DFT results

When W4Se5Te3 (P3m1) (-3.6% biaxial strain in the (0001) plane, other dimensions held) is calculated with PBE+D3(BJ), the mean in-plane stress, positive in tension is -9.013 GPa.
We ran LDA on As$_{2}$Li$_{2}$Mg$_{3}$S (P4/mmm) and found that its density of states within about 0.2 eV of the Fermi level is 0.187 states/eV per atom.